HfZrTaSe6 (space group R3, no. 146) by r2SCAN+rVV10 -> DOS within ~0.4 eV of EF 0.383 states/eV per atom